Computed values

| formula | symmetry | method | me* [m0] |
|---|---|---|---|
| MgZn5O6 | P31m | PBE+D3(BJ) | 0.18 |